formula  symmetry  theory  absorption cross section per unit volume of a small sphere in water from 400 to 700 nm [μm²/μm³]  absorption cross section per unit volume of a small sphere in water from 700 to 1350 nm [μm²/μm³]
hcp Fe  -  r2SCAN  14  6.4
tetragonal Sr<sub>2</sub>Ni<sub>3</sub>GaGe<sub>4</sub>  P-4m2, No. 115  r2SCAN  22  7.2
CaCuAs2  Pnma  r2SCAN  12  12
tetragonal Nb<sub>2</sub>MoIr  P4/mmm, No. 123  r2SCAN  10  2.6
orthorhombic TaRu<sub>5</sub>  Cmmm, No. 65  r2SCAN  7.2  2.7
tetragonal Ta<sub>4</sub>Ir<sub>5</sub>  I4/mmm, No. 139  r2SCAN  7.2  3.4
CaTlH  P4/nmm  r2SCAN  13  7.7
YNi2Ga3  P6/mmm  r2SCAN  16  8.8